Computed values

r2SCAN ΔSCF on r2SCAN+rVV10 geometries gives a P atom (bonded to 3 H, and to Si of the surface) of intact adsorbed PH3 on bare β-Si3N4(0001) (coverage 0.67 per nm²) (remark: not checked against measurements; the surface is metastable, as it has a lower form; at best metastable, as a reacted form is lower) a phosphorus 2p3/2 core-electron binding energy shift (ΔCEBE) from P bonded to 3 H in gaseous PH3 of 0.54 eV, an initial-state contribution to the P 2p3/2 core-level shift relative to P bonded to 3 H in gas-phase PH3 of 2.47 eV and a final-state effect on the P 2p3/2 core-electron binding energy shift from P bonded to 3 H in gaseous PH3 of -1.93 eV.

rev-vdW-DF2 predicts that the (10-11) surface of hexagonal TaSi2 [P6_422] (outer planes as cut: Si/Si/Si/TaSi at depths of 0.0/0.1/0.7/1.2 Å) (remark: not checked against measurements) has a specific surface energy (at mid-range chemical potentials) of 2.17 J/m^2, a specific surface energy (Si-poor limit) of 2.23 J/m^2 and a specific surface energy (Si-rich limit) of 2.11 J/m^2.

DFT (r2SCAN) gives K substituting for Ga (K_{Ga}) in GaN a r_min(K–N), charge state q = -2 of 2.37 angstrom and a potassium displacement from the lattice site in the -2 charge state of 0.26 angstrom.

DFT (r2SCAN) predicts that an O vacancy holding one H (charge 0; as H on metal; the missing O was bonded to 1 Ga and 2 Zn; nearest metals Ga at 1.8 Å, Zn at 1.9 Å, Zn at 2.1 Å, Zn at 3.2 Å and Zn at 3.2 Å) in amorphous In-Ga-Zn oxide (In:Ga:Zn = 1:1:4) (remark: not checked against measurements; a learned potential made the glass; this form is never the stable one in HSE06) has an overall ESR hyperfine broadening from In, Ga and H nuclei (standard deviation σ) of 77.0 mT, a standard deviation of the full EPR spectrum due to In, Ga and H hyperfine splittings excluding the largest-contributing nucleus of 9.2 mT and a spin PR (fraction of the ~160-atom supercell) of 0.044.

DFT (r2SCAN) predicts that an O atom (neighbours Ga at 1.87 Å (which has 4 O), Zn at 2.01 Å (4 O), Zn at 2.03 Å (5 O), Zn at 2.36 Å (4 O); 2.66 Å from the defect) at interstitial H (charge 0; as H on metal; nearest metals Zn at 1.6 Å, Zn at 1.7 Å, Ga at 2.6 Å, Zn at 2.7 Å and Zn at 2.9 Å) in amorphous Ga-Zn-O with Ga:Zn = 1:2 (remark: a learned potential made the glass; the structure isn't a minimum in HSE06; this form is never the stable one in HSE06) has a site-projected s spin magnetisation (PAW sphere) of 0.002 electrons and a p spin population ρ_p inside the atom's PAW sphere of 0.073 electrons.

rev-vdW-DF2 gives the elementary step CHCO* + * → CH* + CO* on Rh(111) (remark: this method missed its lab check) a forward barrier E_a,fwd, referenced to the adsorbed reactant of 0.24 eV.

transition-state theory with Eckart tunneling on r2SCAN-D4//ωB97X-D3(BJ) gives the gas-phase ligand exchange Pt(MeCp)(CH3)3 + AlI3 → Pt(MeCp)(CH3)2I + Al(CH3)I2 (remark: not checked against measurements) a log10(k_∞/cm³ molecule⁻¹ s⁻¹) at 100 °C of -24.5, a log10(k_∞/cm³ molecule⁻¹ s⁻¹) at 200 °C of -22.9, a log10(k_∞/cm³ molecule⁻¹ s⁻¹) at 300 °C of -21.8 and a log10(k_∞/cm³ molecule⁻¹ s⁻¹) at 400 °C of -21.0.

ωB97M-V//ωB97X-D3(BJ) predicts that the gas-phase dissociative electron attachment e⁻ + CH2FCH2F → CH2F⁻ + CH2F (parent molecule: 1,2-difluoroethane) (remark: not checked against measurements) has a thermochemical threshold at 0 K of 3.71 eV.